Simulation summary

BaSrPtO3 (C2/m) by r²SCAN -> Pt–O nearest-neighbor distance 2.02 Å, Sr–O nearest-neighbor distance 2.50 Å, Ba–O nearest-neighbor distance 2.58 Å
Co2ZnF6 (P-31m, trigonal) by r²SCAN+U -> root-mean-square displacement of Zn along one axis at 0 K 0.041 Å, root-mean-square displacement of Co along one axis at 0 K 0.042 Å, root-mean-square displacement of F along one axis at 0 K 0.061 Å
Ga2Sr3P4 (C2/c, monoclinic) by r²SCAN + spin-orbit coupling -> 900 K conductivity-to-relaxation-time ratio (undoped) 0.0010 ×10¹⁸ per Ω m s
Sn2Y (Cmcm, orthorhombic) by r²SCAN -> first moment of the normalized yttrium partial phonon density of states 132 1/cm, first moment of the normalized tin partial phonon density of states 101 1/cm
TiScCuS4 (Imma, orthorhombic), CB electrons by r²SCAN + spin-orbit coupling (remark: The undoped crystal's own electrons and holes change the coefficient by 10 μV/K or more up to 10²⁰ per cm³ at 300 K, up to 10²⁰ at 600 K and up to 10²¹ at 900 K, and the second set's often at heavier doping and lower temperature too. Those values, of which some even have their sign reversed, hang on the overlap, and on giving electrons and holes the same relaxation time. r2SCAN can close a real gap. HSE06 gives these bands a gap of 0.34 eV) -> highest power factor normalised by the relaxation time at 600 K with a Seebeck coefficient of magnitude no less than 100 microvolts per K 18 ×10¹⁰ W/(m K² s)
bismuth vanadate (C2, monoclinic) by r²SCAN (remark: signs depend on the cell's orientation) -> piezoelectric strain tensor component d34 57.4 pC/N, piezoelectric strain tensor component d36 -5.3 pC/N
GeSbTe3 (R-3, rhombohedral), 300 K by r²SCAN+rVV10 -> v_median of heat carriers along the axis of smallest κ 0.98 km/s, median relaxation time τ of the heat carriers in the most thermally resistive direction 42 ps
TaInO3 (C2/m, monoclinic), CB electrons by HSE06 + spin-orbit coupling -> absolute Seebeck coefficient S(T = 300 K) at doping level N = 1e+18 cm⁻³ -491 μV K⁻¹, absolute Seebeck coefficient S(T = 300 K) at doping level N = 1e+19 cm⁻³ -295 μV K⁻¹, absolute Seebeck coefficient S(T = 300 K) at doping level N = 1e+20 cm⁻³ -122 μV K⁻¹, absolute Seebeck coefficient S(T = 300 K) at doping level N = 1e+21 cm⁻³ -48 μV K⁻¹
MnSbO4 (Cmmm, orthorhombic), 300 K by r²SCAN+U -> phononic part of the thermal conductivity 38 W/m-K, isotopically pure κph 38 W/m-K, lattice contribution to the thermal conductivity with 100 nm grains 21 W/m-K, thermal diffusivity due to phonons 14 mm²/s, volumetric heat capacity at constant volume 2.64 MJ/(m³ K), heat-capacity-weighted anharmonic phonon linewidth as a percentage of frequency 0.77
CuB2S4O16 (P-1, triclinic) by r²SCAN and HSE06 -> optical dielectric constant 2.45, vibrational part of the static dielectric constant 2.36, refraction index 1.57, linear birefringence 0.070, normal-incidence reflectance below the band gap 0.049, high-frequency polarizability α∞ 21.3 Å³ per formula unit
Cd2SnSiP4 (I-4) by r²SCAN + spin-orbit coupling -> 900 K conductivity-to-relaxation-time ratio (undoped) 0.00047 ×10¹⁸ per Ω m s
manganese disulfide (P-3m1, trigonal), 600 K by r²SCAN+rVV10 -> size of cubic forces relative to harmonic forces in per cent for classical thermal motion 23, Γ_4ph as a percentage of Γ_total for heat-carrying phonons 18, coherence contribution to lattice thermal conductivity in percent 0.00